Simulation summary

According to PET-OMat-S (machine-learned potential), Pt2CuZn (Cmmm) has a lowest optical phonon frequency at Γ (imaginary shown as negative) of 20.18 1/cm. According to DFT-PBEsol, ordered SnS0.6Se0.4 (R-3m) has a lowest optical phonon frequency at Γ (imaginary shown as negative) of 29.51 1/cm. At the DFT-PBEsol level, GdTeSe2O (P4/nmm) (+2.4% shear deformation between [100] and [001]) shows a lowest optical phonon frequency at Γ (imaginary shown as negative) of 35.19 1/cm. At the DFT-PBEsol level, Sc4Zr2In2ON (I4/mmm) shows a lowest optical phonon frequency at Γ (imaginary shown as negative) of 90.17 1/cm. According to PET-MAD-S 1.6 (machine-learned potential), RuPt2AgAl2 (P-4m2) has a lowest optical phonon frequency at Γ (imaginary shown as negative) of 80.66 1/cm. At the SG4 level, rock-salt hafnium carbide (ε_biax = +1% in the (111) plane) shows a lowest optical phonon frequency at Γ (imaginary shown as negative) of 436.3 1/cm. According to MACE-MPA-0 (machine-learned potential), PtNiGeSi (Pmn2_1) has a lowest optical phonon frequency at Γ (imaginary shown as negative) of 62.94 1/cm. According to DFT-PBEsol, KAgO2 (Pmmm) has a lowest optical phonon frequency at Γ (imaginary shown as negative) of 90.81 1/cm. According to DFT-r2SCAN, VCoGe (P63/mmc) (-2.4% biaxial strain in the (0001) plane, other dimensions held) has a lowest optical phonon frequency at Γ (imaginary shown as negative) of 26.49 1/cm. At the PET-OMat-S (machine-learned potential) level, MnPtCu2 (I4/mmm) shows a lowest optical phonon frequency at Γ (imaginary shown as negative) of 138.1 1/cm. At the DFT-HSE06 level, Ni2AuGa (P4/mmm) (ε_biax = +1.2% in the (001) plane) shows a lowest optical phonon frequency at Γ (imaginary shown as negative) of 96.02 1/cm. According to DFT-PBEsol, W2Nb3C5 (P-6m2) has a lowest optical phonon frequency at Γ (imaginary shown as negative) of 68.30 1/cm, a basal-plane resistivity due to electron-phonon scattering at room temperature of 25.41 μΩ-cm, a phonon-limited electrical resistivity ρ_c at room temperature of 105.8 μΩ-cm, a λ of 0.663 and a mean free path of electrons at room temperature of 3.332 nm. According to DFT-PBEsol, ordered Sn0.375Si0.125Ge0.5 (Amm2) (remark: metallic, and in good metals electrons carry most of the heat; the lattice part leaves out scattering by electrons, so may be too high) has a lowest optical phonon frequency at Γ (imaginary shown as negative) of 38.50 1/cm, a κ_l,avg (300 K) of 14.83 W/m-K and an isotropic average of the lattice thermal conductivity tensor at room temperature in the absence of isotopic disorder of 15.79 W/m-K. At the PET-MAD-S 1.6 (machine-learned potential) level, Ca3AuN (Pm-3m) (-1.2% strain applied along the [001] axis) shows a lowest optical phonon frequency at Γ (imaginary shown as negative) of 68.95 1/cm. According to DFT-PBEsol, AuAs (P2_1/m) (in the AuSb lattice) has a lowest optical phonon frequency at Γ (imaginary shown as negative) of 58.23 1/cm. According to DFT-HSE06, MnAlGe (I4mm) has a lowest optical phonon frequency at Γ (imaginary shown as negative) of 221.0 1/cm.